Calculated properties

PdCu$_{4}$Al$_{4}$Sn intermetallic (space group Cm), neutral antisite Al on the Cu sublattice (AlCu) (next to 4 Al, 3 Cu, 1 Pd and 2 Sn), 30-atom supercell, elemental reference states
functional: PBE
remark: doubtful: it includes the strain energy of another functional's geometry
energy of formation: 0.98 eV